Calculated properties

HSEsol run on Na4Lu4Se5S3 (Cm, no. 8) (remark: doubtful: it includes the strain energy of another functional's geometry) finished: mixing enthalpy with respect to R-3m NaLuSe2 and R-3m NaLuS2 = 8.919 meV/atom